## Zn3Cd4S6Se [R3m], -1% biaxial strain in the (0001) plane
HSE06 results
theoretical band gap: 1.68 eV

## Sn2Au2MgSr [P-3m1], on the lattice of SrMgAu2Ga2
r2SCAN+SOC results
theoretical band gap: 0.00 eV

## SrMgZn5 [I-4m2], on the lattice of SrMgAu5
PBEsol results
theoretical band gap: 0.00 eV

## MgCdCu2 [I4/mmm], on the lattice of MgAgCu2
r2SCAN results
theoretical band gap: 0.00 eV

## Ta2TiB6 [P6/mmm]
HSE06 results
theoretical band gap: 0.00 eV

## AuBa2P [R3m]
PBEsol results
theoretical band gap: 0.75 eV

## MoTa2 [P4/mmm]
HSE03 results
theoretical band gap: 0.00 eV

## Mo3V [Fm-3m], on the lattice of VCr3
PBEsol results
theoretical band gap: 0.00 eV

## zinc-blende ZnS [F-43m], -1% biaxial strain in the (110) plane
GW (G0W0@HSE06) results
theoretical band gap: 3.91 eV
experiment: unstrained ZnS (sphalerite, F-43m): band gap = 3.6 eV

## diarsenic trioxide [P31c]
r2SCAN results
theoretical band gap: 3.29 eV
experiment: As2O3 (phase not stated): band gap = 4.0 eV (approximate value)

## BiNiIn2AgSb [C2]
r2SCAN+rVV10 results
theoretical band gap: 0.00 eV

## Zn2V [P6/mmm]
r2SCAN results
remark: not the ground state; doubtful
theoretical band gap: 0.00 eV

## Zn2GaAl3O8 [R-3m]
B3PW91 results
theoretical band gap: 5.80 eV

## Pd2Re [Cmcm]
HISS results
theoretical band gap: 0.00 eV

## Na3As-type trisodium antimonide
HSE06 results
theoretical band gap: 1.04 eV
experiment: band gap = 1.1 eV (hexagonal, n-type photocathode)

## NiYGe2 [Amm2]
LDA results
theoretical band gap: 0.00 eV

## Au2HgSnTe4 [I-42m]
HSE06 results
theoretical band gap: 0.00 eV

## In3Ga3NAs5 [Pmm2]
r2SCAN+SOC results
theoretical band gap: 0.00 eV

## Sc2YN [R-3m]
rev-vdW-DF2 results
theoretical band gap: 0.00 eV

## Cu3Au-type Ni3Mn, -0.8% biaxial strain in the (001) plane
r2SCAN results
theoretical band gap: 0.00 eV
experiment: unstrained Ni3Mn (ordered fcc, Pm-3m): band gap = 0 eV (metallic, no gap)

## PtZr6Sb2 [P-62m], +3.6% biaxial strain in the (11-20) plane, other dimensions held
MS-B86bl results
theoretical band gap: 0.00 eV

## Cu2AgAsSe4 [I-42m], on the lattice of AgCu2AsS4
TASK results
theoretical band gap: 0.25 eV

## IrSiSe [P21/c]
r2SCAN results
theoretical band gap: 1.18 eV

## AgLi2NaI4 [I-42m]
HSE06 results
theoretical band gap: 4.24 eV

## CdZnCuMgSe4 [I-4], at 2 GPa
HSE06 results
theoretical band gap: 0.00 eV

## Al4P2AsSb [P-42m]
M08-HX results
theoretical band gap: 3.12 eV

## AlNaS2 [C2/c]
SCAN results
theoretical band gap: 4.14 eV

## Zn3RuFe2 [P4/mmm]
r2SCAN results
theoretical band gap: 0.00 eV

## PdNiCo4Sc6 [I4/mmm]
HSE06 results
theoretical band gap: 0.00 eV

## Rb2K2SeTe [R3m]
PBEsol results
theoretical band gap: 1.88 eV

## Ge3Si7 [Imm2], +0.5% uniaxial strain along [010]
HSE06 results
theoretical band gap: 0.96 eV
experiment: Si0.7Ge0.3 (alloy, amorphous): optical gap = 1.5 eV (film, hydrogenated (a-SiGe:H), Tauc plot)

## AgAs [P-3m1]
PBEsol results
theoretical band gap: 0.00 eV